Calculated properties

compound	space group	system	method	remark	result
ordered In0.125Al0.875N	Cm	aluminum-site bismuth, chemically ordered alloy, host site 2a with 4-fold N coordination, d_avg = 1.91 Å, μ_Bi = -0.17 eV and μ_Al = -3.06 eV vs. the elements	r2SCAN with HSE06 band edges	not checked against measurements	charge-state +2 formation energy (E<sub>F</sub> at the VB maximum) 0.24 eV; charge-state +1 formation energy (E<sub>F</sub> at the VB maximum) 1.73 eV; charge-state 0 formation energy (E<sub>F</sub> at the VB maximum) 3.99 eV; charge-state -1 formation energy (E<sub>F</sub> at the VB maximum) 8.51 eV; energy of defect formation with the Fermi level at the gap centre 3.99 eV
non-crystalline HfO<sub>2</sub> layer over a non-crystalline SiO<sub>2</sub> underlayer	-	Si atom (bonded to 4 O at 1.60 to 1.65 Å; 3.4 Å from the defect's centre; 2.3 Å into the amorphous SiO2 from the interface) at interstitial H (charge +1; 2.1 Å into the amorphous SiO2 from the interface) in a stack	HSE06 ΔSCF	atoms' shifts narrowly missed their lab check; one small model of the interface; the frozen core made Si's shifts 12% too large in test molecules; not converged with the cell's size	ΔE<sub>B</sub>(Si 2p) relative to the same atom in the defect-free system 0.27 eV
gas-phase protolysis Ir(C2H4)2Cp + CH3OH → Ir(C2H4)2(CH3O) + CpH	-	-	transition-state theory with Eckart tunneling on ωB97M-V//ωB97X-D3(BJ)	this method missed its lab check on rates	decadic logarithm of the reaction rate constant in cm³ per molecule per second at 100 °C in the high-pressure limit -36.3; decadic logarithm of the reaction rate constant in cm³ per molecule per second at 200 °C in the high-pressure limit -30.5; decadic logarithm of the reaction rate constant in cm³ per molecule per second at 300 °C in the high-pressure limit -27.3; decadic logarithm of the reaction rate constant in cm³ per molecule per second at 400 °C in the high-pressure limit -25.4
gas-phase reaction Mo(NtBu)2F2 → Mo(NtBu)2F + F	-	-	a collision-limit estimate on CCSD(T)//PBE0-D3(BJ)	not checked against measurements	upper bound on log10(k∞/s⁻¹) at 200 °C -39.3; upper bound on log10(k∞/s⁻¹) at 300 °C -29.3; upper bound on log10(k∞/s⁻¹) at 400 °C -22.3
baddeleyite (ZrO<sub>2</sub>)	-	strontium substitutional on zirconium (Sr<sub>Zr</sub>), q = -2	r²SCAN	such values missed their lab check	initial-state ΔBE(O 1s) w.r.t. perfect crystal (one atom at r = 2.3 Å from defect center, 3rd highest value of 3 site types at this r) -0.93 eV; O 1s BE shift vs. defect-free bulk in the initial-state approximation (single atom 2.3 Å from the defect centre, 2nd highest in value of 3 environments at this distance) -0.81 eV; initial-state O 1s core-level binding-energy shift relative to the perfect crystal (single atom 2.3 Å from the defect center, highest value among 3 inequivalent sites at that distance) -0.69 eV; initial-state O 1s core-level binding energy shift relative to the pristine crystal, averaged over 2 atoms at 2.4 Å from the defect center (lower value of 2 inequivalent site types at that distance) -0.76 eV; O 1s BE shift vs. defect-free bulk in the initial-state approximation (single atom 2.4 Å from the defect centre, higher-valued of 2 environments at this distance) -0.57 eV; initial-state shift in O 1s core-electron binding energy (ΔCEBE) from its perfect-crystal value, for a single atom 2.5 Å from the defect center -0.74 eV
isolated neutral N–Ba atom pair	-	lowest state found, classical two-body scattering using the repulsive portion of V(R), COM collision energy	scalar-relativistic LDA	not checked against measurements	momentum transfer cross-section σ<sub>mt</sub> at a collision energy of 100 eV 3.03 Å²; momentum transfer cross-section σ<sub>mt</sub> at a collision energy of 300 eV 1.81 Å²; momentum transfer cross-section σ<sub>mt</sub> at a collision energy of 1000 eV 0.867 Å²; momentum transfer cross-section σ<sub>mt</sub> at a collision energy of 3000 eV 0.391 Å²
zinc-blende GeSi	F-43m	interstitial Cu, ordered model, charge +1	GGA-PBEsol	its small supercell probably lowers the symmetry	Cu-Si bond length (4 nearest Si atoms) 2.46 Å; longitudinal force constant Φ<sub>L</sub>(Cu–Si) for the 4 Si atoms nearest to Cu 2.4 eV/Å²; Cu-Ge bond length (5 nearest Ge atoms) 2.80 Å; longitudinal force constant Φ<sub>L</sub>(Cu–Ge) for the 5 Ge atoms nearest to Cu 0.8 eV/Å²; interatomic distance r(Cu–Ge) to the 6th closest Ge atom 2.81 Å; Cu–Ge stretching force constant for the 6th nearest Ge atom 0.8 eV/Å²
*SiCl<sub>3</sub> → *SiCl<sub>2</sub> + *Cl over Co(0001)	-	-	RPBE//rev-vdW-DF2	-	reaction barrier measured from the adsorbed reactant 0.13 eV